Calculated properties

| formula | space group | system | method | energy relative to the unstrained structure [meV/atom] | ⟨σ$_∥$⟩ (tension positive) [GPa] |
|---|---|---|---|---|---|
| Zn$_6$SeS$_2$Te$_3$ | P31m | +1.6% equibiaxial strain in (0001) | DFT-PBEsol | 4.357 | 1.779 |